* clean AlN(10-10) surface, C atom (in C6H18N3Ti; bonded to 3 H and N; C-N 1.46 Å) of the adsorbed product of the step Ti(NMe2)4 → Ti(NMe2)3* + NMe2*, coverage 1.08 per nm²: r2SCAN ΔSCF on r2SCAN+rVV10 geometries (remark: not checked against measurements; the product may have lower forms) core-level C 1s binding-energy shift relative to C bonded to 3 H and N in gaseous Ti(NMe2)4, a mean over 8 such atoms -0.56 eV, initial-state part of the C 1s shift (relative to C bonded to 3 H and N in gaseous Ti(NMe2)4, a mean over 8 such atoms) 0.61 eV, final-state (screening) part of the C 1s shift (relative to C bonded to 3 H and N in gaseous Ti(NMe2)4, a mean over 8 such atoms) -1.17 eV
* α-cristobalite SiO2(101) surface with 4.9 single silanol groups per nm², C atom (in a molecule with no bond to the surface; bonded to 3 H and Si) of intact adsorbed SiMe(OMe)3, coverage 0.61 per nm²: HSE06 ΔSCF on r2SCAN+rVV10 geometries (remark: not checked against measurements) core-level C 1s binding-energy shift (relative to C bonded to 3 H and Si in gaseous SiMe(OMe)3) 0.83 eV
* a-Al2O3 functionalized with OH at 7.2 groups/nm², C atom (in a molecule with no bond to the surface; bonded to 3 C and Ru; one of 3 alike) of intact adsorbed (2,4-dimethylpentadienyl)(ethylcyclopentadienyl)ruthenium, coverage 0.90 per nm²: HSE06 ΔSCF on r2SCAN+rVV10 geometries (remark: not checked against measurements; one small patch, and a learned potential made the glass; the surface is metastable, as it has a lower form) core-level C 1s binding-energy shift (relative to C bonded to 3 C and Ru in gaseous Ru(EtCp)(dmpd), a mean over 3 such atoms) -0.28 eV
* Ge(100)-p(2×2) (clean, buckled dimers), C atom (bonded to 3 H and N; one of 3 alike) of intact adsorbed NMe3, coverage 0.78 per nm²: PBEsol ΔSCF on r2SCAN+rVV10 geometries (remark: not checked against measurements) core-level C 1s binding-energy shift (relative to C bonded to 3 H and N in gaseous NMe3) -0.42 eV
* OH-terminated m-HfO2(-111) (terminal OH: 2.3 nm⁻², bridging OH: 2.3 nm⁻²), C atom (in C9H23HfN3; bonded to H, N and C) of the adsorbed product of the step O-Hf(NEtMe)3* + O → O-Hf(NEtMe)2(NMeCHMe)* + OH (earlier: Hf(NEtMe)4 binds at O-H and loses NEtMe as HNEtMe), coverage 0.76 per nm²: r2SCAN ΔSCF on r2SCAN+rVV10 geometries (remark: not checked against measurements; the product may have lower forms; about the mean of a spin-split line) carbon 1s core-electron binding energy shift (ΔCEBE) from C bonded to 2 H, N and C in gaseous tetrakis(ethylmethylamino)hafnium -1.33 eV, initial-state C 1s CLS referenced to C bonded to 2 H, N and C in Hf(NEtMe)4 vapor 0.25 eV, final-state effect on the C 1s core-level binding-energy shift relative to C bonded to 2 H, N and C in gas-phase tetrakis(ethylmethylamido)hafnium (TEMAH) -1.58 eV
* clean Ir(111), C atom (bonded to N and 2 C, and to Ir of the surface; one of 2 alike) of intact adsorbed benzotriazole, coverage 0.98 per nm²: RPBE ΔSCF on r2SCAN+rVV10 geometries (remark: not checked against measurements) core-level C 1s binding-energy shift (relative to C bonded to N and 2 C in gaseous benzotriazole, a mean over 2 such atoms, after adding the adsorbate-free surface's work function) -0.70 eV
* gallium monoarsenide, C_{As}-As_{Ga} pair, charge -1, atom: C with 1 As at 2.05 Å and 3 Ga at 2.05 to 2.08 Å, part of the defect: PBEsol ΔSCF on r2SCAN geometries (remark: such values missed their lab check; one k-point can split like atoms by about 0.3 eV; less sure, as charge may have moved towards the hole) C 1s binding energy minus that of carbon substituting for arsenic in charge state -1 -0.01 eV
* uncovered, distorted (100) face of TaN in its cubic phase, C atom (bonded to N and 5 Ta of the surface) of reacted CF2 (split into C (on N and Ta) and 2 × F (on Ta)), coverage 0.65 per nm²: r2SCAN ΔSCF on r2SCAN+rVV10 geometries (remark: not checked against measurements; the thin slab distorts; the surface is metastable, as it has a lower form; the slab is probably too thin, so it may be 0.4 eV off; other products may be lower) C 1s BE shift from C with 2 bonded F neighbors in CF2 vapor (WF of the adsorbate-free surface added) -10.76 eV, carbon 1s chemical shift (initial-state part, relative to carbon bonded to 2 F in CF2 vapour, after adding the work function of the surface without adsorbates) -4.79 eV, final-state (FS) term of the C 1s CLS (ref. C bound to 2 F in CF2 gas, adsorbate-free surface WF added) -5.97 eV